{"compound": "GaCuHf", "space_group": "P-6m2, #187", "method": "optB88-vdW", "volume [Å³/atom]": 16}
{"compound": "Rh3Ca2As", "space_group": "R-3m, #166", "system": "+1% (0001) biaxial strain", "method": "PBEsol", "volume [Å³/atom]": 17}
{"compound": "MoBiN3", "space_group": "Cmcm, #63", "method": "PET-OMat-S (machine-learned potential)", "volume [Å³/atom]": 15}
{"compound": "GaPt2TiSr", "space_group": "I-4m2, #119", "method": "r2SCAN", "volume [Å³/atom]": 20}